crystal; symmetry; system; theory; remark; result
wurtzite gallium mononitride; P63mc; defect pair of gallium-site lithium and nitrogen-site phosphorus (Li_Ga–P_N), in its lowest form at each charge; HSE06; not checked against measurements; "defect relaxation volume in charge state -1 at E_F = E_VBM 11.7 Å3; relaxation volume in charge state -1 with the Fermi level at the conduction band minimum 5.6 Å3; biaxial strain coefficient of the formation energy ((001) plane, tensile strain positive) in charge state -1, Fermi energy at the valence-band maximum -299 meV/%; strain derivative of the defect formation energy under uniaxial tension along [100], charge state -1, Fermi level at the VBM -102 meV/%"
θ-aluminum(III) oxide; -; defect pair of oxygen-site fluorine and aluminum-site gallium (F_O–Ga_Al), in its lowest form at each charge; HSE06; "the pair may not be bound; not checked against measurements"; "defect relaxation volume in charge state +1 at E_F = E_VBM 3.8 Å3; relaxation volume in charge state +1 with the Fermi level at the conduction band minimum 11.1 Å3; biaxial strain coefficient of the formation energy ((001) plane, tensile strain positive) in charge state +1, Fermi energy at the valence-band maximum -71 meV/%; strain derivative of the defect formation energy under uniaxial tension along [100], charge state +1, Fermi level at the VBM -10 meV/%"
zincite (zinc monoxide); -; defect pair of zinc-site silver and a vacant zinc site (Ag_Zn–Va_Zn), in its lowest form at each charge; DD-r²SCAN; not checked against measurements; "defect relaxation volume in charge state -2 at E_F = E_VBM 5.3 Å3; relaxation volume in charge state -2 with the Fermi level at the conduction band minimum 0.3 Å3; biaxial strain coefficient of the formation energy ((001) plane, tensile strain positive) in charge state -2, Fermi energy at the valence-band maximum -65 meV/%; strain derivative of the defect formation energy for uniaxial stress along [100] (tensile strain positive), charge state -2, E_F at the VBM, minimum over defect orientations -23 meV/%; maximum strain derivative of the defect formation energy over orientations, uniaxial tension along [100], charge state -2, Fermi level at the VBM -15 meV/%"
alpha-quartz SiO2; P3221; P on Si's site next to Sn on Si's site, in its lowest form at each charge; HSE06; not checked against measurements; "defect relaxation volume in charge state +1 at E_F = E_VBM 0.2 Å3; relaxation volume in charge state +1 with the Fermi level at the conduction band minimum 17.0 Å3; biaxial strain coefficient of the formation energy ((001) plane, tensile strain positive) in charge state +1, Fermi energy at the valence-band maximum 9 meV/%; strain derivative of the defect formation energy for uniaxial stress along [100] (tensile strain positive), charge state +1, E_F at the VBM, minimum over defect orientations -24 meV/%; maximum strain derivative of the defect formation energy over orientations, uniaxial tension along [100], charge state +1, Fermi level at the VBM 40 meV/%"
4H-carborundum; P63mc; defect pair of silicon-site gallium and carbon-site oxygen (Ga_Si–O_C), in its lowest form at each charge; DD-r²SCAN; not checked against measurements; "relaxation volume ΔV_rel of the 0 charge state 5.2 Å3; rate of change of formation energy with (001) in-plane biaxial tensile strain at charge 0 -161 meV/%; strain derivative of the defect formation energy for uniaxial stress along [100] (tensile strain positive), charge state 0, minimum over defect orientations -115 meV/%; strain derivative of the defect formation energy for uniaxial stress along [100] (tensile strain positive), charge state 0, maximum over defect orientations -21 meV/%"
monoclinic hafnium(IV) oxide; P21/c; defect pair of hafnium-site indium and hafnium-site titanium (In_Hf–Ti_Hf), in its lowest form at each charge; DD-r²SCAN; not checked against measurements; "defect relaxation volume in charge state -1 at E_F = E_VBM -0.4 Å3; relaxation volume in charge state -1 with the Fermi level at the conduction band minimum -1.6 Å3; biaxial strain coefficient of the formation energy ((001) plane, tensile strain positive) in charge state -1, Fermi energy at the valence-band maximum 54 meV/%; strain derivative of the defect formation energy under uniaxial tension along [100], charge state -1, Fermi level at the VBM -34 meV/%"